S1 Sb4 Se3 Te2 (Pm) by PBE+D3(BJ) -> mixing energy relative to Sb2Se2Te and Sb2S2Te in the R3m structure -1.239 meV atom⁻¹